ωB97M-V//ωB97X-D3(BJ) run on gaseous RhH(CO)4, name: tetracarbonylhydridorhodium finished: energy change on structural relaxation of the cation after vertical ionization = -1.02 eV
r2SCAN meta-GGA run on germanium-I, defect pair of a substitutional arsenic dopant and an interstitial oxygen atom, at the measured lattice, charge +1, atom: O with 2 Ge at 1.78 to 1.80 Å, part of the defect finished: O Bader charge q (ground state) = -1.21 e
RPBE//rev-vdW-DF2 run on Al(CH₃CH(CH₂)CH₃)Br/Al₃Ta(110) (Al termination) (remark: the same calculation in rev-vdW-DF2 missed its lab check) finished: E_form using solid Al and HBr, CH₄ and H₂ gases as references = 1.68 eV
r2SCAN meta-GGA run on Σ5 (310)[001] symmetric tilt grain boundary in bcc Mo, pulled along its normal at 0 K with the lateral lattice held, 52-site bicrystal 5.2 Å across at its narrowest with boundaries 13 Å apart, 450 eV cutoff, strain counted from the clean bicrystal's length finished: distance between the Mo-Mo neighbours that the load stretches most (at 0% strain) = 2.53 Å, max. cavity radius r_max (to nearest nucleus, ε = 0%) = 2.2 Å
r2SCAN+rVV10 run on initially bare RuAl(110), after adsorbing 4.0 Br per nm², reaction 1/2 Br2(g) → Br(surface), 1.00 nm² cell (remark: this method missed its lab check; r2SCAN+rVV10's magnetism here may be an artefact) finished: avg. reaction energy, zero to current coverage = -2.42 eV, avg. reaction energy, initial coverage 1.0 nm⁻², final coverage as stated = -2.44 eV
ωB97M-V without VV10//ωB97X-D3(BJ) run on gaseous MoSCl, name: chlorosulfidomolybdenum finished: molecular dipole moment = 1.76 D
rev-vdW-DF2 run on bare monoclinic HfO2(-111), ordered monolayer of the thiol C12H23F3S (R-SH → RS* + H*, R = 12,12,12-trifluorododecyl, H* on a surface anion), 2.29 molecules per nm², 1 per cell (remark: not checked against measurements) finished: monolayer formation energy per molecule from the uncoated substrate and the vapor (negative values favorable) = -2.53 eV, SAM formation energy per area vs the unfunctionalized surface and gas-phase precursor (favorable when negative) = -5.8 eV/nm²
DD-r2SCAN run on alpha-quartz silicon dioxide, defect pair of hafnium at the silicon position and a vacancy on the oxygen sublattice, net spin 1 μB at charge +1 and 0 μB at charge 0 (remark: one charge is never the lowest (negative U); such values missed their lab check) finished: Franck–Condon energy EFC in final charge state +1, from the ground-state geometry of initial charge state 0 = 1.55 eV, electron–phonon coupling strength (Huang–Rhys factor) in charge state +1, from the geometry of charge state 0 = 38, ħω_eff, charge state q = +1, along the +1/0 configuration coordinate = 34 meV, Franck–Condon energy EFC in final charge state 0, from the ground-state geometry of initial charge state +1 = 1.69 eV, electron–phonon coupling strength (Huang–Rhys factor) in charge state 0, from the geometry of charge state +1 = 34, ħω_eff, charge state q = 0, along the +1/0 configuration coordinate = 43 meV
ωB97M(2)//PBE0-D3(BJ) run on gas-phase reaction GeEt2 → GeEt + Et finished: bond dissociation enthalpy, ΔH_298 = 261.4 kJ mol⁻¹
DFT (PBEsol) run on pseudomorphic Os overlayer on Ag(111) (remark: the same calculation in r2SCAN+rVV10 missed its lab check on wetting) finished: layer 1 addition energy per atom, relative to the equilibrium bulk metal (negative: wets) = 2.28 eV, per-atom energy of added monolayer 2 with the unstrained bulk metal as zero = -0.34 eV, per-atom energy of added monolayer 3 with the unstrained bulk metal as zero = 0.11 eV, Δγ = (EML/sub − E_sub − N E_bulk)/A = 5.13 J m-2, binding energy per atom of the first monolayer relative to free atoms (positive = bound) = 7.18 eV, energy per atom to bury the first monolayer beneath the top substrate layer = -0.44 eV
HSE06 hybrid DFT run on β-trisilicon tetranitride, calcium at the silicon position, with the pure elements as reservoirs (remark: not checked against measurements) finished: defect formation energy at mid-gap = 3.56 eV, favored charge state for the Fermi level at the gap center = -2 e, formation energy at the VBM for charge state 0 = 6.52 eV, formation energy at the VBM for charge state -1 = 7.53 eV, formation energy at the VBM for charge state -2 = 9.33 eV
optB88-vdW//rev-vdW-DF2 run on the reaction Al(CH3)3* → Al(CH3)2* + CH3* on W(110) (remark: the same calculation in rev-vdW-DF2 missed its lab check; the saddle is mainly another motion than the bond's breaking) finished: transition-state energy relative to the adsorbed reactant = 0.02 eV, TS energy vs. gas-phase reactant = -1.73 eV
a collision-limit estimate on r2SCAN-D4//PBE0-D3(BJ) with Lindemann falloff run on the gas-phase reaction Ti(N(CH3)2)4 → Ti(N(CH3)2)3 + N(CH3)2 (remark: not checked against measurements) finished: upper-limit log10 k (k in s⁻¹) at 300 °C with 100 Pa of N₂ as bath gas = -9.7
CCSD(T)//ωB97X-D3(BJ) run on the gas-phase ion-pair formation e⁻ + SbH2(vinyl) → SbH(vinyl)⁺ + H⁻ + e⁻ (remark: not checked against measurements) finished: reaction threshold energy from thermochemistry at 0 K = 9.78 eV
r2SCAN-D4//ωB97X-D3(BJ) run on gas-phase dissociative electron attachment e⁻ + ScCl3(NHMe2) → ScCl2(NHMe2)⁻ + Cl (remark: not checked against measurements; a ground state's spin is unsure) finished: reaction threshold energy from thermochemistry at 0 K = 5.07 eV
PBE0-D3(BJ) run on the gas-phase reaction SiMe3Et → SiMe2Et + Me finished: Si-C bond distance to the departing ligand in the reactant complex = 1.876 Å, Wiberg-Mayer bond order to the leaving group (total) = 0.89, relaxed force constant of the cleaved bond, before cleavage = 281 N/m, net Bader charge on the leaving group in the reactant = -0.71 e, bond snapping energy (electronic, unrelaxed fragments) = 424 kJ mol⁻¹
scalar-relativistic Hartree-Fock run on isolated neutral In–Hf atom pair, lowest electronic state found, spin-unrestricted (remark: unlike r2SCAN's) finished: Nα − Nβ at R = 0.6 Å = 5, Nα − Nβ at R = 0.7 Å = 5, Nα − Nβ at R = 0.8 Å = 5, Nα − Nβ at R = 0.9 Å = 5, Nα − Nβ at R = 1.5 Å = 5, Nα − Nβ at R = 1.6 Å = 5
harmonic transition-state theory on optB88-vdW//rev-vdW-DF2 run on surface reaction Al(CH₃)₃Br* + TiBr₃* → Al(CH₃)₂Br* + Ti(CH₃)Br₃* on the Al-terminated γ-TiAl(110) surface (remark: the same calculation in rev-vdW-DF2 missed its lab check on barriers; the barrier may be too low, as DFT didn't follow the whole path; only an estimate, as no saddle converged) finished: log10 of the forward rate coefficient in s⁻¹ per surface site at 200 °C, for unit coverages of the reactants = 10.9, log10 of the forward rate coefficient in s⁻¹ per surface site at 300 °C, for unit coverages of the reactants = 11.0, log10 of the forward rate coefficient in s⁻¹ per surface site at 400 °C, for unit coverages of the reactants = 11.0, log10 of the reverse rate coefficient in s⁻¹ per surface site at 300 °C, for unit coverages of the reacting species = 6.8
B2GP-PLYP-D3(BJ)//ωB97X-D3(BJ) run on electron-induced dipolar dissociation of gaseous RhF₂(NH₂) into F⁻ and RhF(NH₂)⁺ (remark: not checked against measurements; a ground state's spin is unsure; spin-contaminated) finished: reaction threshold energy from thermochemistry at 0 K = 9.34 eV
LAK on r2SCAN geometries run on C2/m β-Ga₂O₃ with 1.67% W substitution on the Ga sublattice (6.3×10²⁰ dopants/cm³), periodic array of neutral dopants, site beside 6 O, at the undoped r2SCAN lattice, site symmetry m, no spin-orbit coupling (remark: not checked against measurements; one dopant per cell can't show mixed charge states; dopant states pin the Fermi level, so the carrier count is an estimate) finished: number of conduction electrons per impurity atom = 0.12
HSE06 hybrid DFT run on zinc-blende gallium(III) arsenide (F-43m, No. 216), vacancy on the arsenic sublattice, charge +2, spin 1/2, about C3v symmetry, nucleus: Ga with 4 As at 2.45 to 2.46 Å, 7.83 Å from the atom with the most spin, mean of 6 alike (remark: this charge is never the stable one; rough, as it's sensitive to the k-mesh; the isotropic part lacks core polarization) finished: ⁶⁹Ga A-tensor eigenvalue of least magnitude = 12.0 MHz, intermediate-magnitude principal value of the ⁶⁹Ga hyperfine tensor = 12.4 MHz, largest-magnitude principal value of the ⁶⁹Ga hyperfine tensor = 13.4 MHz
RPBE//r2SCAN+rVV10 run on (111) surface of silicon with one H atop every top-layer Si atom, etch step (*Si)SiH2F → *SiH + SiHF(g) (SiHF leaving), 1.15 nm² cell (remark: r2SCAN+rVV10 missed its lab check on desorption) finished: reaction energy including product desorption = 1.92 eV
r2SCAN+rVV10 run on freestanding ZrO₂ membrane with (-101) faces and 5 cation layers, derived from the monoclinic P21/c polymorph, bare (remark: not checked against measurements) finished: average Bader charge per cation in cation layer 1 from each surface, both sides averaged = 2.59 e, average Bader charge per cation in cation layer 2 from each surface, both sides averaged = 2.66 e, average Bader charge per cation in cation layer 3 from each surface, both sides averaged = 2.67 e
transition-state theory on r2SCAN+rVV10 run on Co(0001), with a full layer of H in fcc hollows, reaction BuSH → SH* + C4H9* (BuSH = butanethiol), 0.84 nm² cell, gas at 10 Pa (remark: this method missed its lab check on sticking probabilities; the product can fall back, so it assumes a further step that takes 1 s; with estimated vibrations) finished: log10 of the net turnover frequency in s⁻¹ at 150 °C, neglecting competing reactions = -26.3, log10 of the net turnover frequency in s⁻¹ at 250 °C, neglecting competing reactions = -24.0, log10 of the net turnover frequency in s⁻¹ at 350 °C, neglecting competing reactions = -22.3, log10 of the net turnover frequency in s⁻¹ at 450 °C, neglecting competing reactions = -21.1